- rhombohedral Co2Fe5Pt in R3m: MACE-MPA-0 (machine-learned potential) lowest zone-centre optic mode frequency (negative when imaginary) 100.5 cm^-1
- rhombohedral FePd4Si2 in R-3m: PET-OMat-S (machine-learned potential) lowest zone-centre optic mode frequency (negative when imaginary) 87.40 cm^-1
- orthorhombic Ca3Te4Y in Cmmm: PET-OMAD-S (machine-learned potential) lowest zone-centre optic mode frequency (negative when imaginary) 54.95 cm^-1
- CBrN in R3m: rVV10 lowest zone-centre optic mode frequency (negative when imaginary) 137.6 cm^-1